Computed values

Calculations on the formation of COOH* and H* from HCOOH* on the Mo(110) slab with EtCp preadsorbed at a surface density of 2.3 nm⁻² (1.75 nm² surface supercell) with rev-vdW-DF2 (remark: this method missed its lab check on clean surfaces' barriers; the barrier may be far too high, as the path may not begin at the reactant's lowest pose) yield an activation energy from the adsorbed reactant of 0.40 eV and an E<sub>a</sub>,rev (from separately adsorbed products) of 0.75 eV.
With RPBE//rev-vdW-DF2, we obtain for the reaction Al(N(CH3)2)3Cl* → Al(N(CH3)2)2Cl* + N(CH3)2* on Al/Ru-terminated RuAl(110) an activation energy from the adsorbed reactant of 0.34 eV.
With RPBE//rev-vdW-DF2, we obtain for the reaction CH3CH(CH3)OH* → CH3C(CH3)OH* + H* on Ru(0001) precovered with 1.3 hfac per nm² (1.59 nm² cell, hfac: hexafluoroacetylacetonate) an activation energy from the adsorbed reactant of 1.28 eV.
Calculations on HCOOH* → COOH* + H* on Ir(211) already carrying 12.8 × 10¹⁴ F adatoms/cm² (1.09 nm² surface supercell) with rev-vdW-DF2 (remark: this method missed its lab check on clean surfaces' barriers; the layer rearranges into a higher form than its reference, and a lower one may exist) yield an activation energy from the adsorbed reactant of 1.39 eV and an E<sub>a</sub>,rev (from separately adsorbed products) of 1.43 eV.
Calculations on the reaction AlH(N(CH3)2)2* → AlH(N(CH3)2)* + N(CH3)2* on Al-terminated D023-ZrAl3(110) with r2SCAN+rVV10//rev-vdW-DF2 (remark: the same calculation in rev-vdW-DF2 missed its lab check) yield an activation energy from the adsorbed reactant of 0.99 eV and an apparent activation energy relative to the gas-phase reactant of -2.31 eV.
Calculations on the reaction Rh(acac)(cod)* → Rh(CH3C(O)CHC(CH2)O)(cod)* + H* on Rh(111) precovered with 11.4 Al per nm² (1.57 nm² cell, acac: acetylacetonate, cod: 1,5-cyclooctadiene) with RPBE//rev-vdW-DF2 (remark: a bond is so stretched that an adsorbate may be little more than its pieces; the layer has a lower arrangement that the search missed; the surface itself rearranges; the search may have missed a lower arrangement of the layer) yield an activation energy from the adsorbed reactant of 1.47 eV.
With rev-vdW-DF2, we obtain for the reaction NiCp2* → Ni(cyclo[CCHCHCHCH])(Cp)* + H* on Ni/Si-terminated NiSi(010) (axes b < a < c) (remark: this method missed its lab check) an activation energy from the adsorbed reactant of 0.87 eV and an apparent activation energy relative to the gas-phase reactant of -1.24 eV.
Calculations on the elementary step cyclo[C(CHCH<sub>2</sub>)CCCHCH]_ads → cyclo[C(CHCH)CCCHCH]_ads + H_ads at the Al-terminated NiAl(100) surface with optB88-vdW//rev-vdW-DF2 (remark: the same calculation in rev-vdW-DF2 missed its lab check) yield an activation energy from the adsorbed reactant of 0.66 eV.
With RPBE//rev-vdW-DF2, we obtain for the reaction MoH(NH3)Cp2* → Mo(NH3)Cp2* + H* on Mo/N-terminated β-Mo2N(001) (remark: an adsorbate's ring lies on the surface, and has nearly left its metal) an activation energy from the adsorbed reactant of 0.28 eV.
With r2SCAN+rVV10//rev-vdW-DF2, we obtain for the splitting of SiIOH* into OH* and SiI* on the Mo<sub>5</sub>Si<sub>3</sub>(110) surface with silicon as the outermost layer (remark: the same calculation in rev-vdW-DF2 missed its lab check; the barrier may be too low, as DFT didn't follow the whole path) an activation energy from the adsorbed reactant of 0.89 eV.
Calculations on the reaction CH3CHCH3* → CH3CCH3* + H* on Mo/Si-terminated tetragonal MoSi2(110) with optB88-vdW//rev-vdW-DF2 (remark: the same calculation in rev-vdW-DF2 missed its lab check) yield an activation energy from the adsorbed reactant of 0.73 eV.
With rev-vdW-DF2, we obtain for the reaction Al(CH3)2Cl* → Al(CH3)2* + Cl* on Al-terminated γ-TiAl(110) precovered with 6.6 I per nm² (1.37 nm² cell) (remark: this method missed its lab check on clean surfaces' barriers; the surface itself rearranges; the layer rearranges into a higher form than its reference, and a lower one may exist; an adsorbed state may be short-lived; may include a further rebuilding of the surface) an activation energy from the adsorbed reactant of 0.69 eV.
With rev-vdW-DF2, we obtain for the decomposition of surface-bound CH<sub>3</sub>CHNH to surface-bound CH<sub>3</sub>CNH and hydrogen adatom on Pt(111) (remark: this method missed its lab check) an activation energy from the adsorbed reactant of 0.68 eV and an apparent activation energy relative to the gas-phase reactant of -0.82 eV.
With rev-vdW-DF2, we obtain for the reaction Co(acac)2* → Co(CH3C(O)CHC(CH2)O)(acac)* + H* on Si-terminated CoSi2(111) precovered with 2.7 acac per nm² (1.49 nm² cell, acac: acetylacetonate) (remark: this method missed its lab check on clean surfaces' barriers; an adsorbed state may be short-lived; the barrier may be far too high, as the path may not begin at the reactant's lowest pose; the surface itself rearranges; the layer rearranges into a higher form than its reference, and a lower one may exist; the search may have missed a lower arrangement of the layer) an activation energy from the adsorbed reactant of 1.94 eV.
Calculations on the reaction CH3C* → CH3* + C* on Al/Cu-terminated η2-CuAl(001) (axes b < c < a) with rev-vdW-DF2 (remark: this method missed its lab check) yield an activation energy from the adsorbed reactant of 1.82 eV.
Calculations on SiH<sub>2</sub>I<sub>2</sub>* dissociation to SiHI<sub>2</sub>* + H* on the Co/Si termination of CoSi(100), EtCp-precovered at 1.9 nm⁻² (1.56 nm² surface supercell) with optB88-vdW//rev-vdW-DF2 (remark: the same calculation in rev-vdW-DF2 missed its lab check on clean surfaces' barriers; it may split as it lands) yield an activation energy from the adsorbed reactant of 0.24 eV.
With optB88-vdW//rev-vdW-DF2, we obtain for the reaction Ni(CO)* → Ni* + CO* on Ni-terminated δ-Ni2Si(100) (axes b < a < c) precovered with 15.3 Si per nm² (1.05 nm² cell) (remark: the same calculation in rev-vdW-DF2 missed its lab check on clean surfaces' barriers; the barrier may be far too high, as the path may not begin at the reactant's lowest pose) an activation energy from the adsorbed reactant of 1.02 eV and a TS energy shift, covered minus clean surface, gas-referenced of 0.52 eV.
With r2SCAN+rVV10//rev-vdW-DF2, we obtain for the reaction CNH2* → NH2* + C* on Al-terminated Ni2Al3(10-11) (remark: the same calculation in rev-vdW-DF2 missed its lab check) an activation energy from the adsorbed reactant of 0.67 eV.
Calculations on Co(CH<sub>2</sub>CCH<sub>2</sub>)(CO)(a) → Co(CO)(a) + CH<sub>2</sub>CCH<sub>2</sub>(a) on the cobalt (0001) surface with RPBE//rev-vdW-DF2 (remark: the saddle has no imaginary mode on a rigid slab) yield an activation energy from the adsorbed reactant of 0.56 eV.